First-principles data

Task: estimate the PET-OMAD-S (machine-learned potential) result for CaPbF4 (P4/mmm).
Answer: K_0 77 GPa

Q: What does PET-MAD-S 1.6 (machine-learned potential) give for HgHfF₆ (No. 225)?
A: The average volume per atom is 19.7 Å³/atom.

Q: What does DFT (r2SCAN) give for In₆Bi₃Te₂Se (No. 12)?
A: The E_form is -0.23 eV per atom.

Task: estimate the GW (G0W0@HSE06) result for hexagonal WSi₂ (No. 180).
Answer: calculated band-gap energy 0.21 eV
As measured, WSi2 (hexagonal, P6222) has a band gap of 0.4 eV (film, thermal gap from intrinsic region above 800 K, metastable phase, sheet resistivity vs temperature).

Q: What does AM05 give for Ru₅IrNi₃ (No. 157)?
A: The average volume per atom is 12.5 Å³/atom.

Q: What does hybrid DFT (HSE06) give for In2Al2P3As (R3m)?
A: The wavenumber of the lowest-lying optical phonon at the Brillouin zone centre (negative if imaginary) is 43.75 1/cm.

Q: What does DFT (LDA) give for CuC2N3 (Cmcm) (remark: doubtful: it relaxed to a cell whose proportions differ from the given one's by over 8%)?
A: The average volume per atom is 12.1 Å³/atom.

Task: estimate the DFT (LDA) result for SrMgCu₂Zn₂ (No. 164) (remark: doubtful: it includes the strain energy of another functional's geometry).
Answer: E_form -0.15 eV per atom